Relaxed structures from a DFT study of these cases:
- interstitial S in RuO2 (P42/mnm)
- a neutral O vacancy in RuO2 (P42/mnm)
- S trapped at a vacancy of O in RuO2 (P42/mnm)
- a neutral Ru vacancy in RuO2 (P42/mnm)
- S trapped at a vacancy of Ru in RuO2 (P42/mnm)
- S migration by the interstitial mechanism in RuO2 (P42/mnm)

They can include metastable forms, forms that only their symmetry keeps from distorting, and reference structures, such as a clean host or a free molecule. Many lattices were held, and may come from another functional. Learned potentials proposed many of the starting structures, and made any amorphous part.

A supercell (96 O, 48 Ru and 1 S atoms), relaxed in r2SCAN:
145
Lattice="8.9758 8.9758 0 -8.9758 8.9758 0 0 8.9758 9.3422" pbc="T T T"
O -3.129 5.877 0.007
O 3.117 7.549 0.015
O -5.857 7.631 0.013
O -1.362 7.604 0.006
Ru 4.455 8.957 0.001
O 1.375 10.345 0.006
O 3.121 12.093 0.011
Ru 0.004 13.476 0.005
Ru 4.488 13.467 0.009
O 1.377 14.842 0.004
Ru -0.101 17.86 0.021
O -7.69 10.462 0.284
O 0.616 3.43 1.558
O 3.563 5.2 1.558
O -0.92 5.361 1.558
Ru -2.254 6.749 1.558
Ru 2.225 6.674 1.558
O -3.608 8.124 1.558
O 0.905 8.07 1.558
O 5.344 8.105 1.558
O -0.814 9.785 1.558
O 3.586 9.826 1.558
O 7.985 9.771 1.558
O -5.172 9.955 1.558
S -7.434 11.225 1.558
Ru -2.123 11.152 1.559
Ru 2.242 11.227 1.558
Ru 6.681 11.207 1.558
Ru -5.396 11.908 1.557
O -3.446 12.617 1.559
O 0.885 12.608 1.558
O 5.354 12.596 1.558
O -0.876 14.337 1.559
O 3.613 14.346 1.559
Ru -2.244 15.722 1.559
Ru 2.256 15.713 1.558
O 0.82 17.018 1.558
O -7.69 10.462 2.832
O 1.351 5.808 3.117
O 3.117 7.549 3.1
O -1.363 7.604 3.111
Ru 0.041 8.94 3.121
Ru -4.475 8.987 3.129
Ru 4.455 8.957 3.114
O -3.068 10.337 3.123
O 1.375 10.345 3.11
O 5.818 10.339 3.12
O -1.303 12.05 3.12
O 3.121 12.093 3.105
O 7.552 12.088 3.123
Ru 0.004 13.476 3.112
Ru 4.488 13.466 3.108
O 1.377 14.841 3.112
O -3.097 14.892 3.133
O 5.847 14.852 3.11
O -1.403 16.544 3.14
O 3.118 16.607 3.103
Ru -0.101 17.86 3.094
Ru -0.094 4.514 3.176
Ru -4.358 13.518 3.219
O -5.676 12.102 3.444
O 0.876 17.086 4.644
Ru -2.256 6.758 4.659
O 0.893 8.071 4.684
O -0.851 9.816 4.672
O 3.585 9.831 4.662
Ru -2.197 11.191 4.683
Ru 2.238 11.225 4.651
O -3.483 12.638 4.741
O 0.877 12.603 4.66
O 5.367 12.583 4.655
O -0.888 14.342 4.666
O 3.615 14.334 4.662
O -5.305 14.366 4.716
O 8.079 14.361 4.696
Ru -6.729 15.673 4.676
Ru -2.251 15.73 4.703
Ru 2.25 15.709 4.664
O -3.63 17.088 4.681
O 5.348 17.077 4.67
O -0.879 18.8 4.659
O 3.589 18.813 4.688
Ru -2.254 20.17 4.673
Ru 2.254 20.239 4.745
O 0.846 21.581 4.702
O -1.369 7.614 6.22
Ru 0.018 8.962 6.236
O -3.127 10.333 6.22
O 1.356 10.354 6.216
O -1.342 12.063 6.246
O 3.128 12.087 6.193
Ru -0.018 13.469 6.207
Ru 4.522 13.466 6.198
O -7.603 14.822 6.244
O 1.373 14.822 6.214
O 5.858 14.851 6.197
O -5.867 16.574 6.231
O -1.368 16.59 6.239
O 3.109 16.574 6.228
Ru -4.513 17.949 6.227
Ru 0.018 17.937 6.221
Ru 4.462 17.949 6.231
O -3.126 19.309 6.238
O 1.357 19.33 6.242
O -1.342 21.038 6.212
O -5.848 12.088 6.265
Ru -4.455 13.467 6.261
O -3.118 14.852 6.262
Ru -0.018 22.445 6.252
Ru 2.254 11.263 7.712
O 3.671 14.366 7.743
O -3.483 21.613 7.718
O -0.879 9.824 7.798
Ru -2.254 11.194 7.784
O -3.61 12.583 7.804
O 0.845 12.604 7.756
O -5.361 14.335 7.797
O -0.897 14.361 7.762
Ru -6.726 15.71 7.794
Ru -2.256 15.734 7.8
Ru 2.247 15.672 7.781
Ru 6.724 15.73 7.756
O 0.893 17.047 7.773
O -8.1 17.086 7.814
O -3.628 17.077 7.788
O 5.346 17.088 7.777
O -5.386 18.813 7.77
O -0.851 18.792 7.786
O 3.585 18.808 7.796
Ru -2.196 20.167 7.776
Ru 2.239 20.201 7.807
O 0.877 21.579 7.798
O -0.887 23.317 7.793
O 3.299 12.102 9.014
Ru 4.618 13.518 9.241
O -1.424 12.087 9.334
Ru -0.095 13.489 9.282
O 1.35 14.784 9.341
O 5.878 14.891 9.326
O 7.572 16.544 9.318
Ru 0.041 17.916 9.337
Ru -4.474 17.962 9.329
O -3.067 19.313 9.336
O 5.818 19.315 9.338
O -1.303 21.025 9.338

A supercell (96 O, 48 Ru and 1 S atoms), relaxed in r2SCAN:
145
Lattice="8.9758 8.9758 0 -8.9758 8.9758 0 0 8.9758 9.3422" pbc="T T T"
O -1.339 3.138 0.005
Ru 4.472 4.483 0.002
O -3.133 5.842 0.004
O -5.831 7.628 0.008
O -1.386 7.592 0
Ru -0.019 8.96 0.006
Ru 4.498 9.001 0
O 1.353 10.335 0.006
O -1.351 12.114 0.003
O 3.096 12.08 0.001
Ru 0.016 13.488 0.008
O 1.397 14.842 0.001
O 0.945 3.771 1.497
O 8.013 9.767 1.503
O -5.267 9.865 1.516
Ru -6.684 11.181 1.52
Ru 6.731 11.23 1.542
Ru -2.296 15.676 1.538
O 0.826 16.995 1.528
O -0.858 5.388 1.554
O 3.605 5.36 1.556
Ru -2.256 6.72 1.558
Ru 2.267 6.765 1.55
O -3.589 8.114 1.556
O 0.871 8.109 1.556
O 5.351 8.111 1.553
O -0.88 9.848 1.558
O 3.619 9.864 1.561
Ru -2.224 11.242 1.558
Ru 2.226 11.212 1.56
O -3.618 12.59 1.552
O 0.877 12.606 1.565
O 5.358 12.582 1.551
O -0.878 14.348 1.56
O 3.617 14.325 1.554
Ru 2.275 15.713 1.557
Ru 0.043 4.585 3.115
O 1.405 5.925 3.115
O -1.379 7.595 3.114
O 3.132 7.628 3.115
Ru -4.439 8.977 3.114
Ru -0.014 8.968 3.114
Ru 4.502 9.002 3.115
O 1.354 10.341 3.114
O -3.089 10.366 3.115
O 5.868 10.367 3.115
O -5.815 12.06 3.114
O -1.359 12.113 3.115
O 3.106 12.085 3.114
O 7.602 12.116 3.115
Ru -4.507 13.449 3.114
Ru 4.48 13.445 3.114
Ru 0.011 13.489 3.115
O -3.157 14.817 3.114
O 1.395 14.843 3.115
O 5.849 14.823 3.114
O -1.483 16.531 3.114
O 3.163 16.568 3.115
Ru -0.086 17.774 3.114
O 1.833 18.774 3.114
S 0.654 19.919 3.115
O -0.859 5.389 4.675
Ru 2.267 6.766 4.681
O -3.589 8.115 4.673
O 0.871 8.109 4.672
O -0.88 9.848 4.671
O -5.266 9.865 4.712
O 3.62 9.864 4.669
Ru -2.224 11.242 4.673
Ru 2.226 11.212 4.668
O -3.618 12.59 4.677
O 0.877 12.606 4.664
O 5.358 12.583 4.677
O -8.031 12.747 4.733
O -5.37 14.336 4.673
O -0.879 14.348 4.669
O 3.617 14.325 4.674
Ru -2.296 15.676 4.69
Ru 2.275 15.713 4.673
Ru 6.719 15.696 4.669
O 0.826 16.995 4.7
O -3.625 17.087 4.676
O -0.963 18.743 4.726
Ru -2.245 20.206 4.688
Ru 2.293 20.157 4.709
O -1.386 7.592 6.228
Ru -0.019 8.96 6.223
O 1.353 10.335 6.223
O -3.083 10.365 6.238
O -5.897 12.101 6.238
O -1.351 12.114 6.227
O 3.096 12.08 6.228
Ru 4.47 13.441 6.23
Ru -4.504 13.458 6.227
Ru 0.016 13.487 6.222
O -3.144 14.811 6.243
O 1.397 14.842 6.23
O 5.843 14.818 6.223
O -7.595 14.883 6.247
O -1.399 16.549 6.245
O -5.839 16.605 6.235
O 3.144 16.605 6.222
Ru -0.033 17.91 6.245
Ru -4.478 17.977 6.23
Ru 4.534 17.976 6.248
O 1.351 19.286 6.244
O -3.121 19.351 6.239
O -1.34 21.09 6.225
Ru 0.024 22.488 6.251
O -0.881 9.841 7.784
Ru -2.22 11.245 7.788
Ru 2.213 11.2 7.775
O -3.622 12.583 7.782
O 0.88 12.602 7.773
O -5.369 14.332 7.787
O -0.878 14.348 7.778
O 3.607 14.332 7.784
Ru -6.707 15.732 7.795
Ru -2.267 15.688 7.792
Ru 2.269 15.733 7.777
Ru 6.708 15.688 7.777
O -8.107 17.069 7.779
O -3.606 17.081 7.779
O 0.868 17.069 7.791
O 5.37 17.081 7.792
O -5.357 18.843 7.784
O -0.882 18.817 7.787
O 3.618 18.843 7.787
Ru -2.22 20.221 7.785
Ru 2.213 20.175 7.796
O -3.622 21.559 7.789
O 0.88 21.578 7.798
O -0.878 23.325 7.793
O 3.079 12.101 9.333
Ru 0.025 13.511 9.32
O 5.833 14.812 9.327
O 1.381 14.883 9.326
O 7.577 16.549 9.326
O 3.137 16.605 9.337
Ru 8.944 17.909 9.326
Ru -4.441 17.975 9.323
O -7.625 19.286 9.327
O -3.083 19.341 9.334
O 5.855 19.35 9.332
Ru 4.47 22.417 9.34

A supercell (96 O, 48 Ru and 1 S atoms), relaxed in r2SCAN:
145
Lattice="8.9758 8.9758 0 -8.9758 8.9758 0 0 8.9758 9.3422" pbc="T T T"
O -3.12 5.875 0.001
O 1.349 5.854 0.003
O 3.107 7.595 0.007
Ru 0.02 8.974 0
Ru 4.474 8.97 0.02
O 5.855 10.335 0.007
O 1.376 10.355 0.002
O -1.36 12.071 0.004
O 3.126 12.095 -0.001
Ru -0.013 13.455 0.008
O -3.087 14.849 0.002
O -1.344 16.597 0.004
O -4.977 10.607 1.119
Ru -6.843 11.458 1.494
O -3.577 12.627 1.539
O 0.73 3.688 1.575
O -0.919 5.387 1.565
O 3.643 5.389 1.555
Ru 2.238 6.718 1.558
Ru -2.256 6.768 1.562
O -3.608 8.118 1.575
O 0.877 8.1 1.559
O 5.36 8.105 1.565
O -0.859 9.835 1.563
O 8.115 9.849 1.555
O 3.603 9.854 1.562
Ru -2.239 11.192 1.552
Ru 2.245 11.233 1.557
Ru 6.733 11.203 1.559
O 0.861 12.584 1.561
O 5.373 12.586 1.559
O -0.883 14.339 1.557
O 3.637 14.299 1.556
Ru 2.253 15.63 1.551
Ru -2.23 15.733 1.562
O 0.887 17.079 1.558
S -5.862 9.429 1.72
Ru -0.056 4.519 3.141
O 1.355 5.857 3.115
O -1.364 7.613 3.129
O 3.11 7.6 3.109
Ru 0.017 8.976 3.119
Ru 4.471 8.979 3.115
O -3.137 10.312 3.126
O 5.859 10.335 3.112
O 1.372 10.355 3.113
O -1.39 12.068 3.106
O 3.12 12.105 3.111
O 7.584 12.095 3.122
O -5.892 12.175 3.107
Ru -4.458 13.478 3.103
Ru -0.032 13.451 3.109
Ru 4.512 13.456 3.122
O 1.361 14.799 3.116
O 5.865 14.848 3.128
O -3.106 14.858 3.118
O -1.355 16.599 3.124
Ru 0.012 17.961 3.12
O 3.16 16.425 3.176
O 1.284 19.419 3.152
Ru -4.467 8.878 3.256
O 0.892 8.101 4.671
O -0.869 9.837 4.678
O 3.604 9.867 4.666
Ru -2.26 11.187 4.667
Ru 2.236 11.245 4.66
Ru -6.737 11.256 4.671
O -8.108 12.616 4.683
O -3.61 12.579 4.656
O 0.843 12.588 4.666
O 5.375 12.578 4.677
O -5.342 14.342 4.667
O -0.899 14.341 4.659
O 3.629 14.312 4.689
O 8.101 14.348 4.709
Ru -6.727 15.694 4.666
Ru -2.248 15.738 4.672
Ru 2.231 15.652 4.698
Ru 6.757 15.701 4.694
O -3.632 17.089 4.671
O 0.899 17.068 4.664
O -0.871 18.814 4.678
O 3.596 18.809 4.729
Ru -2.242 20.179 4.672
O 5.442 17.04 4.82
Ru 0.027 8.976 6.232
O -3.131 10.335 6.243
O 1.37 10.365 6.221
O -5.848 12.1 6.226
O -1.394 12.077 6.218
O 3.107 12.133 6.211
Ru -4.467 13.46 6.217
Ru -0.05 13.46 6.213
Ru 4.518 13.461 6.235
O -7.606 14.825 6.226
O -3.115 14.844 6.218
O 1.341 14.809 6.245
O -5.859 16.577 6.218
O -1.364 16.595 6.229
O 3.107 16.558 6.242
Ru 0.03 17.95 6.221
Ru -4.514 17.969 6.213
O -3.112 19.305 6.225
O 1.376 19.341 6.225
O -1.364 21.071 6.223
Ru 0 22.441 6.242
O -1.322 7.593 6.252
O 5.895 14.819 6.25
Ru 4.477 17.936 6.28
O -0.873 9.838 7.78
Ru -2.251 11.199 7.783
Ru 2.211 11.296 7.752
O -3.6 12.585 7.781
O 0.807 12.611 7.76
O -5.351 14.31 7.772
O -0.91 14.348 7.764
O 3.656 14.377 7.767
Ru -6.718 15.676 7.768
Ru -2.246 15.717 7.781
Ru 2.237 15.687 7.792
Ru 6.753 15.725 7.798
O -3.643 17.043 7.758
O -8.063 17.088 7.793
O 0.885 17.072 7.786
O 5.362 17.075 7.813
O -0.828 18.825 7.77
O 3.602 18.819 7.805
O -5.38 18.877 7.758
Ru -2.205 20.174 7.765
Ru 2.245 20.21 7.787
O -3.604 21.545 7.799
O 0.87 21.567 7.792
O -0.867 23.31 7.797
O 1.312 10.448 9.292
O -1.396 12.091 9.339
O 2.967 12.348 9.255
Ru -4.466 13.455 9.338
Ru -0.069 13.502 9.325
Ru 4.517 13.503 9.333
O -5.833 16.482 9.295
O -1.373 16.594 9.338
Ru -8.95 17.967 9.339
Ru -4.463 17.967 9.262
O -2.984 19.253 9.277
O 1.373 23.787 9.338

A supercell (96 O, 48 Ru and 1 S atoms), relaxed in r2SCAN:
145
Lattice="8.9758 8.9758 0 -8.9758 8.9758 0 0 8.9758 9.3422" pbc="T T T"
Ru -4.479 4.493 0.003
Ru -0.081 4.48 0.001
O 5.92 5.976 0.017
O -5.862 7.587 -0.001
O 3.089 7.609 0.025
O 7.634 7.637 0.003
Ru 4.476 8.967 0.004
O 5.849 10.337 -0.001
O 3.125 12.099 0.004
Ru -0.01 13.463 0.005
O 1.36 14.835 0.003
S 2.772 4.163 0.604
O 0.707 3.56 1.604
O -0.927 5.345 1.563
Ru -2.249 6.747 1.556
Ru 2.121 6.856 1.581
O -3.622 8.106 1.557
O 5.368 8.117 1.562
O 0.825 8.188 1.566
O -5.338 9.797 1.575
O -0.884 9.849 1.556
O 3.605 9.843 1.557
O 8.112 9.855 1.556
Ru -6.683 11.187 1.597
Ru -2.242 11.202 1.561
Ru 2.245 11.228 1.55
Ru 6.717 11.2 1.559
O -3.522 12.629 1.567
O 0.87 12.598 1.556
O 5.365 12.59 1.554
O -0.876 14.343 1.561
O 3.613 14.337 1.553
Ru 2.24 15.698 1.556
Ru -2.208 15.761 1.585
O 0.893 17.093 1.557
O 3.481 5.316 1.663
Ru -0.056 4.478 3.137
O 1.294 5.886 3.114
O -1.377 7.614 3.115
O 3.091 7.615 3.118
Ru -4.496 8.958 3.132
Ru -0.014 9.001 3.127
Ru 4.479 8.968 3.115
O -3.127 10.344 3.119
O 5.846 10.332 3.115
O 1.363 10.363 3.105
O -1.357 12.069 3.122
O 3.125 12.095 3.098
O 7.569 12.08 3.128
Ru -0.007 13.459 3.118
Ru 4.496 13.469 3.101
O 1.359 14.835 3.113
O -3.102 14.855 3.124
O 5.851 14.851 3.11
O -1.333 16.599 3.134
O 3.119 16.562 3.117
Ru 0.019 17.968 3.107
O 1.375 19.369 3.131
O -5.783 12.058 3.177
Ru -4.42 13.445 3.179
Ru 2.247 11.224 4.645
Ru -2.248 6.744 4.669
O 0.874 8.097 4.668
O -0.887 9.841 4.68
O 3.606 9.842 4.663
Ru -6.717 11.242 4.7
Ru -2.239 11.204 4.68
O -8.098 12.601 4.678
O -3.561 12.602 4.707
O 0.883 12.596 4.667
O 5.367 12.588 4.652
O -5.354 14.323 4.684
O -0.875 14.329 4.678
O 3.61 14.334 4.659
O 8.073 14.336 4.686
Ru -6.743 15.686 4.67
Ru -2.225 15.72 4.681
Ru 2.236 15.701 4.672
O -3.609 17.068 4.66
O 0.895 17.095 4.664
O 5.359 17.079 4.678
O -0.864 18.826 4.667
O 3.598 18.817 4.686
Ru -2.257 20.177 4.675
O -1.362 7.616 6.219
Ru 0.001 8.969 6.223
O -3.13 10.336 6.231
O 1.342 10.342 6.18
O -5.841 12.099 6.245
O -1.356 12.076 6.236
O 3.135 12.078 6.199
Ru -4.468 13.473 6.248
Ru 0.003 13.456 6.232
Ru 4.502 13.473 6.188
O -7.62 14.826 6.232
O 1.362 14.833 6.232
O 5.864 14.85 6.217
O -3.112 14.851 6.231
O -5.861 16.551 6.217
O -1.35 16.585 6.231
O 3.113 16.578 6.227
Ru -4.499 17.921 6.21
Ru 4.474 17.947 6.236
Ru 0.022 17.958 6.218
O -3.127 19.296 6.226
O 1.372 19.341 6.238
O -1.354 21.041 6.219
Ru -0.012 22.434 6.234
Ru 2.229 11.15 7.702
O 3.671 14.376 7.729
O -5.396 18.745 7.745
O -3.512 21.584 7.7
O -0.865 9.848 7.782
Ru -2.255 11.205 7.782
O -3.604 12.594 7.793
O 0.885 12.583 7.798
O -5.361 14.335 7.793
O -0.9 14.322 7.778
Ru -6.74 15.695 7.783
Ru -2.239 15.717 7.785
Ru 2.236 15.708 7.784
Ru 6.764 15.746 7.77
O -8.092 17.085 7.782
O -3.618 17.067 7.782
O 0.892 17.095 7.773
O 5.359 17.085 7.79
O -0.867 18.812 7.766
O 3.605 18.822 7.796
Ru -2.217 20.152 7.776
Ru 2.249 20.209 7.794
O 0.871 21.572 7.795
O -0.877 23.318 7.789
O -5.536 20.731 9.195
Ru -4.23 22.477 9.249
O -1.401 12.063 9.339
O -3.118 14.847 9.341
O 1.237 14.95 9.341
O -1.369 16.588 9.339
Ru -4.488 17.929 9.331
Ru -8.952 17.972 9.341
Ru -0.007 17.972 9.327
O -7.581 19.328 9.34
O -3.111 19.304 9.337
O 1.366 19.339 9.34
O -1.36 21.046 9.341

A supercell (95 O, 48 Ru and 1 S atoms), relaxed in r2SCAN:
144
Lattice="8.9758 8.9758 0 -8.9758 8.9758 0 0 8.9758 9.3422" pbc="T T T"
S 1.326 1.33 0
O -1.334 3.092 -0.001
O 3.129 3.128 -0.001
Ru -4.486 4.489 -0.001
Ru 0.013 4.504 0
Ru 4.471 4.471 -0.001
O 5.822 5.825 -0.001
O -3.119 5.858 -0.001
O 1.377 5.871 0
O 7.472 7.473 -0.001
O -5.883 7.639 0
O -1.367 7.608 0
O 3.119 7.601 0
Ru 8.814 8.813 -0.001
Ru -4.473 8.989 0
Ru -0.002 8.975 0
Ru 4.488 8.974 -0.001
O 1.365 10.343 -0.001
O 5.853 10.35 -0.001
O -3.108 10.354 0
O -1.375 12.095 0
O 3.122 12.098 0
Ru -0.003 13.465 0
O 1.371 14.83 0
Ru 2.242 11.219 1.546
O 0.896 3.666 1.585
O -0.869 5.363 1.554
O 3.61 5.354 1.57
Ru -2.244 6.733 1.55
Ru 2.248 6.735 1.561
O -3.612 8.109 1.554
O 0.874 8.102 1.556
O 5.345 8.09 1.561
O -0.876 9.849 1.556
O 3.613 9.847 1.551
O 8.015 9.773 1.58
O -5.314 9.871 1.585
Ru -6.707 11.247 1.642
Ru -2.242 11.225 1.561
Ru 6.736 11.215 1.556
O -3.622 12.588 1.569
O 0.871 12.591 1.551
O 5.375 12.594 1.551
O -0.889 14.322 1.561
O 3.617 14.348 1.551
Ru -2.295 15.659 1.579
Ru 2.239 15.711 1.556
O 0.799 16.992 1.581
Ru 0.004 4.501 3.123
O 1.373 5.871 3.124
O -1.376 7.6 3.107
O 3.119 7.61 3.118
Ru -4.476 8.981 3.122
Ru -0.006 8.97 3.11
Ru 4.487 8.979 3.112
O 1.367 10.345 3.102
O -3.108 10.351 3.125
O 5.845 10.359 3.117
O -1.366 12.094 3.118
O 3.117 12.092 3.097
O 7.625 12.086 3.104
Ru -4.483 13.47 3.14
Ru 0.001 13.464 3.112
Ru 4.489 13.464 3.1
O -3.135 14.82 3.146
O 1.381 14.823 3.117
O 5.861 14.839 3.101
O -1.39 16.562 3.125
O 3.111 16.599 3.104
Ru -0.023 17.929 3.12
O 1.36 19.313 3.146
O -5.817 12.134 3.223
Ru 2.241 11.218 4.642
O 5.382 12.603 4.649
O 3.626 14.356 4.649
Ru -2.249 6.728 4.662
Ru 2.248 6.74 4.678
O 0.866 8.096 4.667
O -0.882 9.841 4.668
O 3.614 9.849 4.663
Ru -2.236 11.224 4.678
Ru 6.74 11.224 4.664
O -3.594 12.604 4.693
O 0.873 12.593 4.662
O -0.88 14.337 4.668
O 8.096 14.337 4.673
O -5.35 14.356 4.692
Ru -2.249 15.705 4.679
Ru 2.248 15.716 4.664
O -3.615 17.075 4.668
O 0.867 17.072 4.674
O 5.361 17.075 4.673
O -0.881 18.817 4.673
O 3.614 18.825 4.679
Ru 2.242 20.195 4.699
O 0.874 21.569 4.679
O 3.158 12.133 6.119
O -1.39 7.585 6.217
Ru -0.024 8.953 6.221
O 1.359 10.337 6.195
O -3.131 10.359 6.224
O -5.859 12.093 6.245
O -1.35 12.086 6.237
Ru -4.486 13.466 6.241
Ru 0.005 13.476 6.219
Ru 4.493 13.469 6.201
O -7.595 14.823 6.224
O -3.115 14.84 6.241
O 1.374 14.846 6.217
O 5.841 14.819 6.196
O -5.865 16.599 6.237
O -1.375 16.576 6.234
O 3.119 16.585 6.224
Ru -0.006 17.947 6.232
Ru -4.476 17.957 6.22
Ru 4.487 17.954 6.229
O -3.108 19.327 6.217
O 1.367 19.322 6.24
O -1.366 21.07 6.224
Ru 0.001 22.44 6.23
Ru 2.268 11.246 7.699
O -0.961 9.774 7.761
Ru -2.24 11.215 7.785
O -3.601 12.594 7.79
O 0.896 12.641 7.756
O -5.359 14.349 7.79
O -0.869 14.339 7.788
O 3.61 14.329 7.772
Ru -6.737 15.71 7.786
Ru -2.243 15.709 7.792
Ru 2.248 15.711 7.781
Ru 6.681 15.658 7.762
O -8.177 16.991 7.761
O -3.612 17.085 7.788
O 0.874 17.078 7.786
O 5.346 17.066 7.78
O -5.313 18.847 7.756
O -0.876 18.825 7.786
O 3.613 18.823 7.79
Ru -2.242 20.2 7.781
Ru 2.242 20.195 7.796
O -3.622 21.564 7.772
O 0.871 21.567 7.791
O -0.888 23.297 7.781

A supercell (96 O, 47 Ru and 1 S atoms), relaxed in r2SCAN:
144
Lattice="8.9758 8.9758 0 -8.9758 8.9758 0 0 8.9758 9.3422" pbc="T T T"
O -3.122 5.855 0.002
O 1.372 5.862 0.008
O -1.371 7.604 0.007
O 3.119 7.603 0.008
Ru -0.001 8.976 0.017
O -3.114 10.349 0.007
O 1.369 10.346 0.007
O -7.499 10.451 0.015
O -5.841 12.109 0.006
O -1.372 12.094 0.008
O 3.113 12.089 0
Ru -4.469 13.483 0.004
O -3.101 14.853 0.007
O -1.276 16.676 0.091
S -0.192 17.763 0.342
O 8.095 9.708 1.442
O 0.732 17.076 1.44
Ru 6.672 11.271 1.522
Ru 2.294 15.65 1.522
O 0.879 3.629 1.557
O -0.875 5.357 1.553
O 3.62 5.37 1.561
Ru -2.245 6.73 1.558
Ru 2.243 6.735 1.564
O -3.617 8.101 1.554
O 0.872 8.106 1.572
O 5.361 8.096 1.561
O -0.87 9.848 1.572
O 3.616 9.848 1.555
O -5.345 9.854 1.557
Ru -6.723 11.227 1.557
Ru -2.24 11.22 1.564
Ru 2.241 11.218 1.563
O -3.605 12.597 1.561
O 0.872 12.593 1.555
O 5.348 12.604 1.562
O -0.88 14.337 1.561
O 3.625 14.324 1.562
Ru -2.266 15.687 1.615
Ru -0.002 4.484 3.111
O 1.364 5.867 3.121
O -1.37 7.605 3.112
O 3.113 7.611 3.121
Ru -4.491 8.975 3.111
Ru 0.002 8.978 3.13
Ru 4.493 8.979 3.116
O -3.109 10.342 3.121
O 1.373 10.35 3.124
O 5.864 10.352 3.092
O -5.847 12.104 3.114
O -1.363 12.089 3.121
O 3.111 12.087 3.129
O 7.609 12.073 3.082
Ru -4.49 13.461 3.112
Ru 0.005 13.47 3.116
Ru 4.485 13.462 3.129
O -3.129 14.823 3.134
O 1.375 14.843 3.092
O 5.858 14.835 3.115
O 3.098 16.585 3.082
O 1.341 19.294 3.088
O -1.381 16.571 3.155
Ru -0.018 17.936 3.186
Ru -2.245 6.732 4.665
O 0.865 8.116 4.691
O -0.861 9.84 4.69
O 3.618 9.854 4.677
Ru -2.244 11.225 4.677
Ru 2.245 11.22 4.689
Ru 6.737 11.217 4.66
O -3.617 12.591 4.661
O 0.88 12.595 4.677
O 5.373 12.595 4.672
O -5.362 14.334 4.661
O -0.867 14.346 4.674
O 3.618 14.349 4.673
O 8.097 14.331 4.666
Ru -6.728 15.707 4.677
Ru -2.253 15.699 4.699
Ru 2.242 15.715 4.661
O -3.605 17.085 4.674
O 0.863 17.083 4.701
O 5.356 17.074 4.667
O -0.87 18.815 4.701
O 3.598 18.813 4.659
Ru 2.233 20.185 4.655
O 0.861 21.55 4.658
O -1.386 7.59 6.214
O -3.16 10.368 6.203
O -5.872 12.08 6.219
O -1.385 12.133 6.209
O 3.139 12.113 6.238
Ru -4.498 13.454 6.219
Ru 0.008 13.478 6.227
Ru 4.496 13.472 6.235
O -7.586 14.793 6.203
O -3.128 14.824 6.245
O 1.377 14.837 6.224
O 5.862 14.839 6.241
O -5.82 16.567 6.209
O -1.374 16.576 6.249
O 3.12 16.581 6.225
Ru -4.474 17.958 6.227
Ru 4.479 17.951 6.224
O -3.117 19.329 6.224
O 1.37 19.322 6.234
O -1.371 21.07 6.224
Ru -0.002 22.43 6.223
Ru -0.004 8.973 6.287
O 1.38 10.357 6.252
Ru -0.002 17.95 6.259
O -0.957 9.909 7.598
O -8.045 16.996 7.6
Ru -2.249 11.225 7.763
Ru 2.257 11.232 7.796
O -3.618 12.584 7.768
O 0.879 12.605 7.784
O -5.37 14.334 7.767
O -0.867 14.346 7.788
O 3.625 14.346 7.791
Ru -6.728 15.703 7.763
Ru -2.248 15.704 7.795
Ru 2.246 15.71 7.786
Ru 6.729 15.705 7.757
O -3.604 17.085 7.787
O 0.877 17.077 7.803
O 5.37 17.083 7.784
O -5.346 18.83 7.784
O -0.876 18.827 7.803
O 3.603 18.815 7.786
Ru -2.242 20.198 7.786
Ru 2.239 20.191 7.785
O -3.604 21.578 7.79
O 0.864 21.555 7.786
O -0.87 23.321 7.783
O -1.379 12.104 9.33
Ru 0.008 13.469 9.339
O -5.847 16.573 9.33
Ru 4.482 17.946 9.34
Ru -4.481 17.958 9.339
O 5.831 19.342 9.327
Ru -0.006 22.434 9.339
Ru 4.482 22.435 9.335
O 1.388 23.785 9.327
